Relaxed structures from a DFT study of P on Si's site next to P on Si's site in Si2N2O (Cmc21)

They can include metastable forms and reference structures, such as a clean host or a free molecule. Learned potentials proposed many of the starting structures, and made any amorphous part.

A periodic cell (N64O32P2Si62, charge -2), relaxed in DD-r2SCAN (31.1% exact exchange):
160
Lattice="-4.4162 -8.2106 -9.6588 4.4162 8.2106 -9.6588 13.2486 2.7369 0" pbc="T T T"
N 1.905 -0.686 -17.651
N 11.309 2.057 -17.665
N 6.36 2.075 -17.648
O 8.838 1.136 -17.138
O 13.238 3.872 -17.126
Si 1.55 0.815 -16.89
Si 7.274 0.83 -16.898
Si 10.407 0.817 -16.902
Si 11.671 3.547 -16.875
N 10.787 0.655 -15.259
N 2.454 -2.074 -15.238
N 1.96 0.659 -15.241
N 6.907 0.693 -15.23
N 2.46 3.402 -15.249
N 6.379 3.43 -15.234
N 11.285 3.386 -15.231
O -0.014 -1.144 -14.721
O 8.818 -1.14 -14.734
O 4.432 1.634 -14.714
O 8.869 4.359 -14.667
Si 1.54 -0.83 -14.474
Si 7.256 -0.819 -14.493
Si 10.378 -0.811 -14.495
Si 2.851 1.911 -14.485
Si 5.999 1.933 -14.482
Si 7.311 4.664 -14.475
Si 11.664 1.911 -14.413
Si 10.462 4.67 -14.441
N 2.482 -3.422 -12.82
N 6.371 -3.421 -12.842
N 1.994 -0.704 -12.835
N 6.905 -0.678 -12.823
N 10.677 -0.717 -12.78
N 11.223 1.867 -12.838
N 2.512 2.04 -12.817
N 6.405 2.067 -12.82
N 6.885 4.806 -12.821
N 10.842 4.897 -12.822
P 12.624 5.212 -12.752
N 15.188 7.531 -12.85
O 13.291 3.68 -12.606
O -0.024 -4.321 -12.317
O 4.441 -1.629 -12.314
O 4.417 3.856 -12.31
O 8.819 6.623 -12.3
O 8.884 1.037 -12.24
Si -1.579 -4.663 -12.062
Si 1.546 -4.64 -12.073
Si 2.876 -1.927 -12.071
Si 6.001 -1.93 -12.081
Si 1.548 0.785 -12.11
Si 7.284 0.808 -12.058
P 10.437 0.806 -12.099
Si 2.842 3.549 -12.083
Si 5.985 3.565 -12.065
Si 7.274 6.297 -12.06
Si 10.393 6.308 -12.026
N 10.773 0.664 -10.495
N -1.943 -4.811 -10.405
N 1.913 -4.777 -10.406
N 6.884 -4.806 -10.426
N 6.362 -2.073 -10.416
N 2.508 -2.049 -10.407
N 1.891 0.673 -10.427
N 6.879 0.674 -10.41
N 2.467 3.415 -10.418
N 6.341 3.413 -10.401
N 6.877 6.143 -10.404
N 11.326 8.919 -10.402
N 15.184 8.881 -10.428
N 10.664 6.226 -10.342
N 11.425 3.486 -10.248
O 0 -6.606 -9.884
O 4.411 -3.885 -9.897
O 0 -1.257 -9.885
O 8.827 -1.127 -9.917
O 4.394 1.597 -9.894
O 8.832 4.341 -9.911
O 4.405 7.08 -9.913
O 13.228 7.113 -9.832
Si 1.567 -6.286 -9.654
Si 2.849 -3.55 -9.658
Si 5.978 -3.571 -9.66
Si 1.526 -0.836 -9.671
Si 7.264 -0.825 -9.66
Si 10.393 -0.816 -9.681
Si 2.818 1.905 -9.674
Si 5.961 1.914 -9.653
Si 11.704 2.003 -9.723
Si 7.292 4.644 -9.656
Si 10.44 4.624 -9.686
Si 5.968 7.378 -9.655
Si 14.794 7.385 -9.665
Si 16.089 10.119 -9.666
Si -1.566 -6.308 -9.65
Si 11.654 7.396 -9.644
N -1.943 -6.164 -7.992
N 2.472 -3.405 -7.996
N 6.352 -3.426 -8.004
N 1.926 -0.67 -8.003
N 6.893 -0.678 -8.009
N 10.764 -0.687 -8.022
N 11.346 2.008 -7.998
N 2.464 2.061 -8.002
N 6.354 2.053 -7.997
N 6.896 4.793 -7.992
N 10.698 4.813 -7.958
N 15.198 7.534 -8.008
N 11.292 7.553 -7.973
O -0.005 -4.349 -7.463
O 4.413 -1.603 -7.527
O 8.838 1.13 -7.469
O 4.416 3.857 -7.471
O 13.231 3.89 -7.469
O 8.801 6.665 -7.452
Si -1.576 -4.655 -7.251
Si 2.853 -1.9 -7.255
Si 5.978 -1.919 -7.256
Si 1.536 0.827 -7.252
Si 10.416 0.822 -7.253
Si 11.65 3.552 -7.312
Si 1.565 -4.64 -7.234
Si 7.274 0.812 -7.229
Si 2.846 3.558 -7.247
Si 5.985 3.552 -7.242
Si 7.251 6.296 -7.236
Si 10.363 6.306 -7.242
N 2.506 -2.05 -5.584
N 6.355 -2.057 -5.623
N 1.939 0.681 -5.588
N 6.852 0.663 -5.587
N 10.842 0.673 -5.604
N 2.464 3.416 -5.576
N 6.353 3.405 -5.579
N 11.314 3.418 -5.608
N 10.739 6.172 -5.568
O 8.85 -0.897 -5.247
O 0.026 -1.123 -5.061
O 4.403 1.619 -5.055
O 8.829 4.337 -5.057
Si 10.397 -0.803 -4.858
Si 11.707 1.927 -4.858
Si 10.401 4.647 -4.852
Si 7.29 -0.863 -4.826
Si 1.585 -0.819 -4.83
Si 2.842 1.917 -4.831
Si 5.976 1.9 -4.828
Si 7.263 4.646 -4.829
N 1.94 -0.677 -3.164
N 6.837 -0.619 -3.182
N 2.472 2.056 -3.164
N 6.341 2.079 -3.162
N 11.319 2.054 -3.186
O 8.832 1.148 -2.66
O 13.25 3.869 -2.642
Si 1.564 0.814 -2.411
Si 7.261 0.836 -2.417
Si 10.394 0.817 -2.436
Si 11.684 3.547 -2.427
N 1.937 0.669 -0.748

A periodic cell (N64O32P2Si62, charge +2), relaxed in r2SCAN:
160
Lattice="-4.4423 -8.2515 -9.7119 4.4423 8.2515 -9.7119 13.327 2.7505 0" pbc="T T T"
N 6.377 2.055 -17.75
N 1.935 -0.68 -17.746
N 11.392 2.066 -17.745
O 8.886 1.153 -17.255
O 13.322 3.922 -17.249
Si 1.562 0.835 -16.993
Si 7.321 0.834 -16.992
Si 10.457 0.829 -16.993
Si 11.754 3.582 -16.999
N 2.504 -2.065 -15.319
N 1.932 0.688 -15.318
N 6.946 0.671 -15.325
N 10.812 0.688 -15.309
N 2.517 3.434 -15.319
N 6.377 3.428 -15.322
N 11.393 3.434 -15.316
O -0.001 -1.167 -14.81
O 8.891 -1.174 -14.799
O 4.445 1.575 -14.813
O 8.878 4.334 -14.823
Si 1.569 -0.825 -14.568
Si 7.32 -0.837 -14.569
Si 10.459 -0.828 -14.558
Si 2.877 1.918 -14.566
Si 6.014 1.915 -14.569
Si 11.761 1.921 -14.576
Si 7.307 4.671 -14.573
Si 10.443 4.665 -14.584
N 2.503 -3.438 -12.892
N 6.373 -3.43 -12.907
N 1.924 -0.675 -12.889
N 6.934 -0.684 -12.901
N 10.834 -0.666 -12.871
N 2.504 2.075 -12.892
N 6.397 2.069 -12.898
N 11.402 2.078 -12.878
N 6.958 4.824 -12.892
N 10.799 4.802 -12.886
N 15.284 7.576 -12.898
O 0.008 -4.34 -12.387
O 4.461 3.908 -12.363
O 4.425 -1.589 -12.335
O 8.891 1.167 -12.339
O 13.322 3.938 -12.305
O 8.886 6.673 -12.34
Si 10.459 0.844 -12.153
Si 11.761 3.592 -12.171
Si 10.445 6.32 -12.161
Si -1.558 -4.673 -12.139
Si 1.577 -4.686 -12.141
Si 2.848 -1.924 -12.135
Si 6.005 -1.921 -12.135
Si 1.587 0.84 -12.134
Si 7.306 0.823 -12.138
Si 2.885 3.587 -12.136
Si 6.034 3.579 -12.142
Si 7.303 6.338 -12.14
N -1.921 -4.794 -10.459
N 1.951 -4.844 -10.467
N 6.929 -4.822 -10.467
N 2.4 -2.082 -10.47
N 6.415 -2.074 -10.47
N 1.942 0.688 -10.455
N 6.935 0.679 -10.467
N 2.505 3.436 -10.465
N 6.449 3.426 -10.47
N 6.962 6.19 -10.455
N 11.357 8.886 -10.47
N 15.263 8.934 -10.464
N 10.865 0.76 -10.428
N 11.334 3.436 -10.414
N 10.846 6.095 -10.444
O -0.007 -6.668 -9.966
O 4.428 -3.85 -9.987
O 8.91 -1.082 -9.986
O -0.11 -1.03 -9.952
O 4.451 1.62 -9.974
O 4.443 7.091 -9.97
O 13.334 7.062 -9.968
O 8.967 4.371 -9.938
Si -1.572 -6.326 -9.709
Si 1.562 -6.347 -9.711
Si 2.852 -3.584 -9.712
Si 6.007 -3.575 -9.713
Si 1.565 -0.804 -9.702
Si 7.319 -0.825 -9.714
Si 10.473 -0.832 -9.693
Si 2.883 1.935 -9.706
Si 6.023 1.921 -9.71
P 11.709 1.948 -9.695
Si 7.303 4.689 -9.7
P 10.461 4.695 -9.696
Si 6.007 7.434 -9.708
Si 11.787 7.419 -9.696
Si 14.908 7.423 -9.709
Si 16.197 10.173 -9.711
N 11.362 2.076 -8.111
N 10.829 4.817 -8.115
N -1.943 -6.18 -8.037
N 2.505 -3.439 -8.036
N 6.363 -3.437 -8.034
N 1.902 -0.693 -8.032
N 6.961 -0.692 -8.036
N 10.839 -0.677 -8.034
N 2.512 2.069 -8.031
N 6.38 2.063 -8.035
N 6.967 4.807 -8.032
N 11.395 7.558 -8.039
N 15.265 7.567 -8.032
O 8.882 1.178 -7.552
O 13.326 3.913 -7.572
O 8.88 6.64 -7.562
O 0.006 -4.337 -7.55
O 4.434 -1.57 -7.537
O 4.449 3.921 -7.542
Si -1.554 -4.681 -7.277
Si 1.573 -4.679 -7.285
Si 2.869 -1.927 -7.283
Si 6.004 -1.921 -7.286
Si 1.582 0.836 -7.28
Si 7.307 0.823 -7.281
Si 10.425 0.802 -7.277
Si 2.881 3.587 -7.277
Si 6.012 3.571 -7.278
Si 11.78 3.585 -7.292
Si 7.301 6.333 -7.279
Si 10.44 6.362 -7.284
N 11.359 3.421 -5.654
N 2.497 -2.066 -5.61
N 6.377 -2.071 -5.606
N 1.93 0.692 -5.609
N 6.952 0.675 -5.605
N 10.831 0.684 -5.625
N 2.516 3.442 -5.599
N 6.377 3.427 -5.606
N 10.84 6.162 -5.638
O 8.895 -1.162 -5.109
O -0.006 -1.142 -5.122
O 4.44 1.576 -5.104
O 8.877 4.341 -5.129
Si 1.568 -0.825 -4.857
Si 7.323 -0.84 -4.859
Si 10.466 -0.835 -4.854
Si 2.875 1.925 -4.851
Si 6.01 1.913 -4.854
Si 11.754 1.92 -4.857
Si 7.306 4.669 -4.855
Si 10.44 4.666 -4.862
N 1.935 -0.677 -3.181
N 6.96 -0.712 -3.17
N 2.496 2.075 -3.178
N 6.378 2.05 -3.179
N 11.372 2.078 -3.194
O 8.88 1.146 -2.667
O 13.316 3.913 -2.682
Si 1.559 0.837 -2.427
Si 7.312 0.815 -2.429
Si 10.455 0.83 -2.427
Si 11.746 3.584 -2.427
N 1.93 0.694 -0.752

A periodic cell (N64O32P2Si62), relaxed in r2SCAN:
160
Lattice="-4.4423 -8.2515 -9.7119 4.4423 8.2515 -9.7119 13.327 2.7505 0" pbc="T T T"
N 1.929 -0.68 -17.752
N 6.382 2.088 -17.739
N 11.395 2.06 -17.746
O 8.888 1.171 -17.234
O 13.321 3.914 -17.236
Si 1.564 0.833 -16.997
Si 7.317 0.849 -16.983
Si 10.461 0.821 -16.996
Si 11.755 3.561 -16.96
N 2.499 -2.079 -15.334
N 1.95 0.676 -15.33
N 6.941 0.688 -15.31
N 10.845 0.652 -15.343
N 2.482 3.443 -15.342
N 6.43 3.437 -15.311
N 11.408 3.407 -15.283
O 0.003 -1.18 -14.776
O 8.866 -1.169 -14.834
O 4.445 1.636 -14.779
O 8.944 4.351 -14.657
Si 1.572 -0.842 -14.575
Si 7.301 -0.83 -14.567
Si 10.434 -0.831 -14.587
Si 2.857 1.933 -14.58
Si 6.029 1.933 -14.554
Si 11.746 1.89 -14.5
Si 10.544 4.644 -14.466
Si 7.357 4.673 -14.536
N 2.506 -3.434 -12.897
N 6.396 -3.445 -12.905
N 2.031 -0.695 -12.925
N 6.955 -0.695 -12.886
N 10.734 -0.719 -12.861
N 11.271 1.904 -12.912
N 2.438 2.079 -12.913
N 6.429 2.063 -12.882
N 6.909 4.819 -12.88
N 15.276 7.589 -12.913
N 10.991 4.901 -12.814
O 13.302 3.544 -12.508
O -0.023 -4.31 -12.404
O 4.475 -1.619 -12.373
O 4.425 3.849 -12.393
O 8.859 6.635 -12.442
O 8.922 1.061 -12.324
Si 1.601 0.774 -12.171
P 10.476 0.807 -12.198
Si -1.581 -4.684 -12.14
Si 1.551 -4.648 -12.14
Si 2.905 -1.937 -12.142
Si 6.04 -1.946 -12.131
Si 7.312 0.8 -12.115
Si 2.841 3.578 -12.148
Si 6.003 3.566 -12.131
Si 7.292 6.323 -12.138
Si 10.426 6.402 -12.128
P 12.332 4.56 -11.727
N 10.824 0.704 -10.572
N -1.944 -4.813 -10.471
N 1.916 -4.788 -10.462
N 6.944 -4.827 -10.467
N 2.518 -2.06 -10.468
N 6.403 -2.088 -10.454
N 1.919 0.685 -10.483
N 2.469 3.436 -10.476
N 6.365 3.428 -10.456
N 11.502 3.598 -10.479
N 6.955 6.182 -10.459
N 15.266 8.935 -10.473
N 11.388 8.982 -10.454
N 6.926 0.672 -10.45
N 10.706 6.275 -10.423
O -0.006 -6.645 -9.955
O 4.444 -3.915 -9.955
O -0.001 -1.164 -9.999
O 8.886 -1.128 -9.968
O 4.42 1.595 -9.97
O 8.88 4.297 -9.964
O 4.444 7.086 -9.973
O 13.291 7.138 -9.934
Si 11.769 2.015 -9.84
Si -1.578 -6.326 -9.71
Si 1.562 -6.299 -9.7
Si 2.875 -3.57 -9.707
Si 6.018 -3.594 -9.693
Si 1.566 -0.833 -9.722
Si 7.309 -0.838 -9.692
Si 10.457 -0.81 -9.744
Si 2.847 1.928 -9.721
Si 5.991 1.917 -9.704
Si 7.311 4.661 -9.712
Si 10.426 4.717 -9.7
Si 6.012 7.421 -9.712
Si 14.871 7.429 -9.717
Si 11.723 7.468 -9.694
Si 16.2 10.168 -9.708
N 10.851 -0.65 -8.083
N 11.343 2.108 -8.145
N -1.949 -6.171 -8.041
N 6.377 -3.453 -8.014
N 2.511 -3.423 -8.032
N 1.939 -0.686 -8.044
N 6.95 -0.701 -8.017
N 2.488 2.067 -8.044
N 6.365 2.058 -8.033
N 6.941 4.813 -8.041
N 10.798 4.853 -8.028
N 11.368 7.598 -8.019
N 15.256 7.562 -8.048
O 13.317 3.902 -7.552
O 0.008 -4.33 -7.507
O 4.456 -1.589 -7.509
O 8.876 1.157 -7.549
O 4.432 3.907 -7.533
O 8.867 6.684 -7.537
Si -1.571 -4.653 -7.299
Si 1.583 -4.656 -7.266
Si 2.883 -1.916 -7.277
Si 1.559 0.825 -7.291
Si 7.308 0.823 -7.28
Si 10.46 0.86 -7.334
Si 2.859 3.58 -7.288
Si 6.003 3.576 -7.284
Si 11.737 3.59 -7.328
Si 7.303 6.329 -7.29
Si 10.435 6.357 -7.273
Si 6.023 -1.945 -7.246
N 10.835 0.697 -5.654
N 2.526 -2.073 -5.598
N 6.406 -2.09 -5.573
N 1.934 0.676 -5.616
N 6.938 0.687 -5.606
N 2.49 3.425 -5.607
N 6.374 3.433 -5.612
N 11.384 3.433 -5.644
N 10.8 6.193 -5.601
O 0.005 -1.166 -5.123
O 8.88 -1.132 -5.08
O 4.437 1.588 -5.106
O 8.883 4.328 -5.104
Si 1.574 -0.838 -4.859
Si 10.456 -0.805 -4.876
Si 2.866 1.914 -4.862
Si 6.006 1.926 -4.853
Si 11.761 1.928 -4.88
Si 7.312 4.668 -4.862
Si 10.454 4.666 -4.868
Si 7.305 -0.817 -4.836
N 1.926 -0.685 -3.18
N 6.917 -0.619 -3.168
N 2.503 2.062 -3.185
N 6.366 2.096 -3.177
N 11.395 2.07 -3.201
O 8.887 1.188 -2.677
O 13.328 3.917 -2.672
Si 1.567 0.826 -2.427
Si 10.458 0.841 -2.435
Si 7.314 0.876 -2.416
Si 11.76 3.572 -2.43
N 1.941 0.683 -0.755

A periodic cell (N64O32P2Si62, charge -2), relaxed in r2SCAN:
160
Lattice="-4.4423 -8.2515 -9.7119 4.4423 8.2515 -9.7119 13.327 2.7505 0" pbc="T T T"
N 11.384 2.065 -17.757
N 1.908 -0.693 -17.744
N 6.39 2.083 -17.741
O 8.891 1.159 -17.243
O 13.315 3.91 -17.227
Si 1.557 0.821 -16.982
Si 7.32 0.835 -16.99
Si 10.466 0.822 -16.993
Si 11.741 3.567 -16.966
N 2.475 -2.084 -15.319
N 1.965 0.665 -15.323
N 6.959 0.699 -15.31
N 10.84 0.661 -15.338
N 2.49 3.422 -15.331
N 6.406 3.45 -15.314
N 11.361 3.406 -15.308
O -0.014 -1.166 -14.814
O 8.87 -1.167 -14.825
O 4.46 1.619 -14.803
O 8.917 4.358 -14.756
Si 1.547 -0.836 -14.554
Si 7.302 -0.825 -14.571
Si 10.437 -0.819 -14.574
Si 2.873 1.918 -14.565
Si 6.034 1.94 -14.56
Si 7.353 4.685 -14.554
Si 11.735 1.918 -14.491
Si 10.517 4.692 -14.519
N 2.504 -3.441 -12.887
N 6.399 -3.44 -12.908
N 1.995 -0.708 -12.903
N 6.954 -0.684 -12.89
N 11.309 1.88 -12.9
N 2.533 2.05 -12.886
N 6.435 2.075 -12.887
N 6.932 4.828 -12.888
N 10.888 4.916 -12.885
N 15.271 7.567 -12.919
N 10.732 -0.726 -12.848
P 12.684 5.261 -12.813
O 13.366 3.708 -12.701
O -0.024 -4.325 -12.393
O 4.466 -1.617 -12.39
O 4.443 3.893 -12.385
O 8.866 6.678 -12.372
O 8.937 1.067 -12.324
Si 1.551 0.794 -12.18
P 10.501 0.814 -12.166
Si -1.586 -4.686 -12.128
Si 1.553 -4.661 -12.139
Si 2.893 -1.933 -12.137
Si 6.033 -1.937 -12.145
Si 7.329 0.814 -12.123
Si 2.861 3.569 -12.149
Si 6.019 3.583 -12.129
Si 7.315 6.331 -12.124
Si 10.447 6.343 -12.087
N -1.946 -4.832 -10.459
N 1.916 -4.798 -10.46
N 6.932 -4.827 -10.479
N 2.527 -2.055 -10.461
N 6.391 -2.08 -10.469
N 1.892 0.682 -10.484
N 6.929 0.679 -10.463
N 10.829 0.672 -10.548
N 2.488 3.434 -10.474
N 6.371 3.431 -10.454
N 6.923 6.174 -10.456
N 15.265 8.927 -10.482
N 11.402 8.965 -10.455
N 10.716 6.259 -10.392
N 11.507 3.512 -10.308
O 4.436 -3.92 -9.962
O -0.002 -1.276 -9.95
O 8.88 -1.152 -9.98
O 4.42 1.587 -9.957
O 8.885 4.342 -9.975
O 4.43 7.098 -9.976
O 0.001 -6.657 -9.947
O 13.306 7.13 -9.894
Si 11.775 2.018 -9.776
Si -1.573 -6.341 -9.702
Si 1.575 -6.318 -9.705
Si 2.866 -3.568 -9.711
Si 6.01 -3.59 -9.711
Si 1.531 -0.839 -9.725
Si 7.31 -0.832 -9.71
Si 10.453 -0.821 -9.734
Si 2.836 1.913 -9.727
Si 5.996 1.92 -9.703
Si 10.501 4.644 -9.737
Si 7.338 4.663 -9.707
Si 6.001 7.412 -9.707
Si 11.723 7.431 -9.695
Si 14.88 7.42 -9.716
Si 16.185 10.168 -9.717
N 10.823 -0.69 -8.064
N -1.947 -6.197 -8.034
N 2.494 -3.423 -8.037
N 6.379 -3.446 -8.044
N 1.929 -0.674 -8.046
N 6.942 -0.685 -8.049
N 11.421 2.02 -8.039
N 2.486 2.07 -8.044
N 6.385 2.057 -8.035
N 6.946 4.813 -8.032
N 10.752 4.835 -7.998
N 11.366 7.588 -8.012
N 15.282 7.57 -8.049
O 4.438 -1.592 -7.581
O -0.003 -4.353 -7.519
O 8.892 1.153 -7.519
O 4.444 3.893 -7.52
O 13.31 3.93 -7.516
O 8.852 6.717 -7.501
Si -1.582 -4.677 -7.292
Si 1.573 -4.662 -7.273
Si 2.871 -1.906 -7.295
Si 6.01 -1.927 -7.295
Si 1.544 0.833 -7.29
Si 7.321 0.814 -7.262
Si 10.477 0.829 -7.293
Si 2.867 3.577 -7.286
Si 6.02 3.568 -7.279
Si 11.721 3.574 -7.349
Si 7.295 6.328 -7.274
Si 10.422 6.339 -7.279
N 6.381 -2.068 -5.652
N 2.528 -2.058 -5.612
N 1.945 0.687 -5.616
N 6.908 0.658 -5.608
N 10.902 0.682 -5.633
N 2.489 3.434 -5.604
N 6.385 3.419 -5.605
N 11.39 3.439 -5.634
N 10.793 6.206 -5.594
O 8.913 -0.919 -5.303
O 0.027 -1.145 -5.098
O 4.432 1.606 -5.092
O 8.881 4.341 -5.093
Si 1.593 -0.824 -4.856
Si 10.464 -0.807 -4.888
Si 2.864 1.924 -4.857
Si 6.014 1.9 -4.853
Si 11.78 1.938 -4.883
Si 7.307 4.665 -4.854
Si 10.46 4.669 -4.877
Si 7.348 -0.89 -4.843
N 1.941 -0.682 -3.178
N 6.879 -0.622 -3.193
N 2.497 2.063 -3.179
N 6.371 2.087 -3.175
N 11.395 2.063 -3.2
O 8.884 1.169 -2.683
O 13.328 3.908 -2.665
Si 1.571 0.82 -2.423
Si 7.305 0.843 -2.428
Si 10.454 0.824 -2.448
Si 11.755 3.567 -2.438
N 1.941 0.674 -0.749
